DFT results

Q: What does r2SCAN+rVV10 give for tetragonal (P42/nmc) ZrO2 with Y on 6.25% of the cation sites and Ta on 6.25% of the cation sites (clamped to the polar phase's (001) plane at 0% biaxial strain, in its own lowest orientation, one quasi-random Zr28Y2Ta2O64 cell)?
A: The mean Born effective charge of Y is 4.02 e, the mean Born effective charge of Zr is 5.43 e, the mean Born effective charge of Ta is 6.22 e and the mean Born effective charge of O is -2.70 e.

Task: estimate the r2SCAN+rVV10 result for Y-substituted wurtzite AlN (25% of all cation sites) with neighboring c-plane cation layers filled one by one (stress-free, Al36Y12N48 cell) (remark: the cell is held, and may deform if free).
Answer: mean Born effective charge of Y (perpendicular to c) 3.48 e, mean Born effective charge of Y (along c) 2.46 e, mean Born effective charge of Al (perpendicular to c) 2.56 e, mean Born effective charge of Al (along c) 2.83 e, mean Born effective charge of N (perpendicular to c) -2.79 e and mean Born effective charge of N (along c) -2.74 e

Q: What does r2SCAN+rVV10 give for the polar orthorhombic Pca2_1 phase of HfO₂ with 12.5% of its cations replaced by Y clustered on neighbouring sites and 3.12% of its O sites vacant for charge compensation (stress-free, Hf28Y4O62 cell)?
A: The mean Born effective charge of Y is 3.93 e, the mean Born effective charge of Hf is 5.14 e and the mean Born effective charge of O is -2.58 e.

Task: estimate the r2SCAN+rVV10 result for cation-codoped polar orthorhombic ZrO₂ containing Y (3.12% of cation sites) and V (3.12% of cation sites) (stress-free, one quasi-random Zr30YVO64 cell).
Answer: mean Born effective charge of Y 4.07 e, mean Born effective charge of Zr 5.39 e, mean Born effective charge of V 5.69 e and mean Born effective charge of O -2.68 e